First-principles data

Task: estimate the HSE06-D3(BJ) on r²SCAN+rVV10 geometries result for monolayer boron phosphide on a polar monolayer of α-In2Se3-type Ga2Se3 (2×2 on √3×√3 cells, rotated by 30°, the polar layer strained to fit, the polar layer's dipole towards boron phosphide, which lies on its fourfold side) (remark: not checked against measurements).
Answer: electrostatic potential step (vacuum above minus below) 1.441 V